{"formula": "gaseous Pd(EtCp)2", "xc": "PBE0-D3(BJ)", "remark": "a ground state's spin is unsure", "shortest Pd-C distance (centre to ligand) [Å]": 2.352, "longest Pd-C distance (centre to ligand) [Å]": 2.390, "intrinsic atomic orbital charge on the central Pd [e]": 0.82, "Bader charge on the central Pd [e]": 0.50}
{"formula": "gaseous Pd(allyl)(OH)", "case": "name: (allyl)(hydroxo)palladium", "xc": "ωB97X-D3(BJ)", "shortest Pd-C distance (center to ligand) [Å]": 2.051, "longest Pd-C distance (center to ligand) [Å]": 2.136, "Pd-O distance [Å]": 1.938, "O-Pd-allyl angle [degrees]": 159}
{"formula": "gaseous Pd(allyl)F⁺", "case": "doublet, cation of: (allyl)fluoropalladium", "xc": "ωB97X-D3(BJ)", "shortest Pd-C distance (center to ligand) [Å]": 2.159, "longest Pd-C distance (center to ligand) [Å]": 2.176, "Pd-F distance [Å]": 1.851, "F-Pd-allyl angle [degrees]": 177}